First-principles data

| Compound | Case | Functional | Closest nonbonded contact between adsorbate H and surface C [Å] | Largest change in Hf-N bond length on adsorption [Å] |
|---|---|---|---|---|
| Hf(NMe2)4 adsorbed on graphite(0001) | coverage 0.77 per nm², intact | r2SCAN+rVV10 | 2.79 | 0.017 |